B4AsP3 [I-42m] by r2SCAN => ΔH_f -0.38 eV/atom
RbMg(CO3)F [P-62m] by r2SCAN => computed band gap 5.58 eV
cubic perovskite caesium lead iodide by HSE06 => computed band gap 1.76 eV
ScZr2W6 [P-3m1] by PBE => mean atomic volume 18.6 Å³ per atom
Nb5Se6S4 [P-6m2] by PBE => max. atomic moment 0.11 Bohr magnetons, saturation magnetisation μ_0M_s 0.02 T, absolute value of the spin polarization at E_F 9 %, energy of the lowest non-ferromagnetic order relative to the ferromagnetic state 0.0 meV per magnetic atom
Ir2ZnB2 [I4/mmm] by r2SCAN => ΔH_f -0.22 eV/atom
(001)-oriented BaPH surface [P21/m] by r²SCAN+rVV10 => surface energy γ 0.43 J m-2
MgHgGeS4 [I-4] by r²SCAN+rVV10 => mean atomic volume 22.9 Å³ per atom